CPN3 in I212121; DFT-HSE06; ion-clamped dielectric constant 2.66; lowest optical phonon frequency at Γ 62 cm-1; highest Γ-point phonon frequency including LO–TO splitting 2411 cm-1
lanthanum gallium nitride La₂GaN₃ in C2/c, no. 15; r²SCANh; ion-clamped dielectric constant 7.15; lowest optical phonon frequency at Γ 63 cm-1; highest Γ-point phonon frequency including LO–TO splitting 818 cm-1
Na₆Be₃(BO₃)₄ in R3c, no. 161; DFT-r2SCAN; ion-clamped dielectric constant 2.28; lowest optical phonon frequency at Γ 67 cm-1; highest Γ-point phonon frequency including LO–TO splitting 1396 cm-1; mean polar phonon frequency 206 cm-1
samarium orthotantalate (SmTaO₄) in Cmc2₁, no. 36; DFT-r2SCAN; ion-clamped dielectric constant 4.59; lowest optical phonon frequency 61 cm-1; highest Γ-point phonon frequency including LO–TO splitting 882 cm-1; refractive index for light polarised along the slowest principal axis 2.18; maximum principal value of the tantalum Born effective charge tensor 7.76 e
ZnIn₃AsS₄ in P1, no. 1; DFT-r2SCAN; ion-clamped dielectric constant 6.41
Na₃CaFe₂(PO₄)₃ in P1̄, no. 2; HSE06, on the structure from r²SCAN+U; ion-clamped dielectric constant 2.74
ordered CaHf₀.₅Zr₀.₅S₃ in P2₁/c, no. 14; DFT-r2SCAN; ion-clamped dielectric constant 7.84; lowest optical phonon frequency 38 cm-1; highest Γ-point phonon frequency including LO–TO splitting 410 cm-1
Cs2Al2GeTeO9 in P21/m; DFT-HSE06; ion-clamped dielectric constant 2.87; lowest optical phonon frequency at Γ 55 cm-1; highest Γ-point phonon frequency including LO–TO splitting 961 cm-1
LaTiO2N in Ima2; DFT-r2SCAN; ion-clamped dielectric constant 6.84; lowest optical phonon frequency at Γ -110 cm-1; highest Γ-point phonon frequency including LO–TO splitting 843 cm-1
zirconium tungstate (ZrW₂O₈) in P2₁3, no. 198; DFT-r2SCAN; ion-clamped dielectric constant 3.38; lowest optical phonon frequency at Γ 39 cm-1; highest Γ-point phonon frequency including LO–TO splitting 1036 cm-1
vanadium molybdenum oxide V₂Mo₂O₁₁ in Imm2, no. 44; DFT-r2SCAN; ion-clamped dielectric constant 5.19
cesium yttrium hafnium oxide CsYHf₂O₆ in P3̄1m, no. 162; r²SCAN0; ion-clamped dielectric constant 2.76; lowest optical phonon frequency at Γ -5 cm-1; highest Γ-point phonon frequency including LO–TO splitting 645 cm-1